Computed values

When Er2O2Se(0001)/cubic GaN(111)A is calculated with r2SCAN+rVV10, the interfacial work of separation is 2.57 J m-2, the shortest interfacial contact distance is 1.91 Å and the interface dipole (ID) is 0.95 eV.

When VCrCo2 [P4/mmm] is calculated with r2SCAN, the spin wave stiffness parameter D_sw is 533 meV Å² and the exchange stiffness constant A_ex is 22 pJ/m.

When Ca3EuBr8 [R-3m] is calculated with r2SCAN+SOC, the MAE per unit volume is -0.049 MJ/m³ and the magnetic anisotropy energy (MAE) is -0.12 meV per magnetic atom.

When a Nb atom occupying a Ti lattice site in anatase TiO2 is calculated with HSE06 (remark: further charges may be stable), the (+/0) CTL above the VBM is 3.67 eV. As measured, TiO2 (phase not stated) has a defect level below the conduction band of 0.2 eV (for Nb, donor, impurity ionisation energy).

We ran r2SCAN+SOC on stibnite Sb2S3 [Pnma] and found that its intrinsic a-axis conductivity normalised by the relaxation time τ at 600 K is 2e-06 ×10¹⁸ per Ω m s, its b-axis electrical conductivity per relaxation time σ/τ of the undoped material at 600 K is 2.1e-05 ×10¹⁸ per Ω m s and its intrinsic σ/τ along c at 600 K is 5.1e-06 ×10¹⁸ per Ω m s.

We ran r2SCAN+SOC on MnIrS3 [R-3] and found that its Mn orbital magnetic moment (spin quantization axis along c) is 0.016 Bohr magnetons and its local orbital moment on Mn for spin quantisation along the a axis is 0.014 Bohr magnetons.

When Zr6MnAu2 [P-62m] is calculated with r2SCAN, the V_zz at the Au nucleus is 30.7 ×10²¹ V/m² and the gold electric field gradient (EFG) asymmetry parameter is 0.00.

We ran r2SCAN with HSE06 band edges on interstitial O in Ca2GeO4 [Pnma] (in the growth that favours it most) and found that its defect formation energy of the +2 charge state for E_F at the valence band edge is 0.83 eV.

We ran r2SCAN on CuV2O6 [C2/c] (T = 300 K) and found that its lattice thermal conductivity along the a axis within a single 100 nm grain is 2.8 W/(m K), its single-grain lattice thermal conductivity κ_l (b axis, 100 nm grain) is 2.5 W/(m K) and its lattice contribution to the thermal conductivity along c within one grain of size 100 nm is 3.4 W/(m K).

When NiPtCu [Imm2] is calculated with r2SCAN+SOC, the MAE per unit volume is 1.86 MJ/m³, the magnetic anisotropy energy (MAE) is 0.44 meV per magnetic atom, the anisotropy field is 13 T, the magnetic hardness parameter κ is 4.18 and the BH_max limit is 27 kJ/m³.

When a Cl atom occupying an O lattice site in AuOF [R-3] (at the chemical potentials of the host's decomposition phases) is calculated with r2SCAN with HSE06 band edges (remark: further charges may be stable), the defect formation energy of the +1 charge state for E_F at the valence band edge is 0.15 eV.

We ran r2SCAN with HSE06 band edges on a W atom occupying a Ta lattice site in MgTa2O6 [Pbcn] and found that its 300 K emission peak width (FWHM) for capture of a VBM hole by the 0 charge state is 0.70 eV.